## SiC (carborundum) in P63mc, tungsten on the silicon sublattice at the Si core of a basal 90° Shockley partial, 4H polytype, Burgers vector 1/3⟨1-100⟩, line along ⟨11-20⟩, glide plane (0001), core structure: glide set, with the single-period reconstruction, one defect per 12.3 Å of line
r2SCAN results
remark: this method missed its lab check in Si
binding energy to the dislocation (positive = attractive) at a Fermi level 0.51 eV above the VBM: 0.82 eV
binding energy to the dislocation (positive = attractive) at a Fermi level 2.07 eV above the VBM: 1.61 eV

## Si in Fd-3m, interstitial Cl at the perfect 60° dislocation, Burgers vector 1/2⟨110⟩, line along ⟨110⟩, glide plane (111), core structure: glide set, with a 5/7 ring and its core atoms paired along the line, one defect per 15.4 Å of line
HSE06 on r2SCAN geometries results
remark: the same calculation in r2SCAN missed its lab check
defect–dislocation interaction energy at defect charge q = +1, with attraction counted as positive: 2.45 eV